Calculated properties

Compound & Symmetry & System & Functional & Remark & Result \\
\hline
Co₂AuSe₄ & I4₁/amd, tetragonal & neutral missing gold atom (V_Au), 28-atom cell & PBEsol & - & average DOS within approximately ±0.4 eV of the Fermi level 0.533 states/eV per atom \\
Zr₄NbGa₃ & I4/mcm, tetragonal & - & HSE06 & - & average DOS within approximately ±0.4 eV of the Fermi level 0.760 states/eV per atom \\
ScRhSi₃ & Cmmm, orthorhombic & platinum on the rhodium site (Pt_Rh), 25% Pt & LDA (VWN) & - & average DOS within approximately ±0.4 eV of the Fermi level 0.399 states/eV per atom \\
NbMoSeTe3 & P3m1 & Ta substituting for Nb, 1 in 4 & r2SCAN+rVV10 & doubtful & average DOS within approximately ±0.4 eV of the Fermi level 0.338 states/eV per atom; net spin magnetic moment per cell 3.332 Bohr magnetons \\
Hf3S4Te2 & P3m1 & - & rVV10 & - & average DOS within approximately ±0.4 eV of the Fermi level 0.240 states/eV per atom \\
Y₂Zr₂N₃ & P-1, triclinic & neutral zirconium antisite on the yttrium site (Zr_Y), 35-atom cell & r2SCAN & - & average DOS within approximately ±0.4 eV of the Fermi level 0.359 states/eV per atom \\
Ti₂Ir₆B & P4/mmm, tetragonal & neutral missing boron atom (V_B), 36-atom cell & PBEsol & - & average DOS within approximately ±0.4 eV of the Fermi level 0.381 states/eV per atom \\
La₃BiO & R-3m, rhombohedral & - & r2SCAN+rVV10 & - & average DOS within approximately ±0.4 eV of the Fermi level 1.008 states/eV per atom \\
CaNi₅Al₇ & Imm2, orthorhombic & neutral missing aluminum atom (V_Al) (next to 8 Al, 1 Ca and 5 Ni), 26-atom cell & LDA & - & average DOS within approximately ±0.4 eV of the Fermi level 0.511 states/eV per atom \\
Y2RuIr3Ga4 & P-4m2 & neutral Ir-on-Ga antisite (site 1 of 3), 30-atom cell & r2SCAN & - & average DOS within approximately ±0.4 eV of the Fermi level 0.549 states/eV per atom \\
Ca5Bi3 & P63/mcm & neutral Ca vacancy (3-fold site), 32-atom cell & HSE12s & - & average DOS within approximately ±0.4 eV of the Fermi level 0.175 states/eV per atom \\
TiRhPtAu & I-4m2 & Ga substituting for Au, 1 in 8 & r2SCAN & - & average DOS within approximately ±0.4 eV of the Fermi level 0.483 states/eV per atom \\